Simulation summary

According to r2SCAN-D4//ωB97X-D3(BJ), the reaction ZnCl(OAc)(g) → Zn(OAc)(g) + Cl(g) (remark: not checked against measurements) has a BDE(0 K) of 4.40 eV.

At the B2GP-PLYP-D3(BJ)//ωB97X-D3(BJ) level, the gas-phase dissociation TiH(NHMe)3 → TiH(NHMe)2 + NHMe (remark: not checked against measurements) shows a BDE(0 K) of 3.80 eV.